Calculated properties

stannite CZGS (#121)
functional: r²SCAN
lattice thermal conductivity along the most conductive direction at 300 K (BTE, r2SCAN): 9.61 W/m-K

CaGdCo4As4 (P4/mmm), (102) surface
functional: r²SCAN
surface formation energy: 1.0 J/m2